| Crystal | System | Theory | Remark | Absolute IR intensity A per cell (E-field perpendicular to the surface) [km/mol] |
|---|---|---|---|---|
| hydroxylated (101) face of α-cristobalite SiO<sub>2</sub> with 4.9 OH nm⁻² present as single silanols | band of the Si-O stretch of OH bonded to Si (mixed with the motion of the slab's own bonds; the lower in wavenumber of 2 such; 2 modes per cell) at the reacting site after the step O-H* + Si(nPr)(OMe)3 → O-Si(nPr)(OMe)2* + MeOH, 1.6 nm² supercell | r2SCAN+rVV10 | not checked against measurements; the product may have lower forms | 74 |